First-principles data

hexagonal Pt<sub>2</sub>NiCo in #187, using the CoNiCu<sub>2</sub> cell parameters
functional: HSE06
density of states within about 0.2 eV of the Fermi level: 0.376 states/eV per atom
spin polarisation near the Fermi level: -36.37 %
largest spin moment on one atom: 2.143 μB

tetragonal TiSiP in #129
functional: PBEsol
bulk modulus: 150 GPa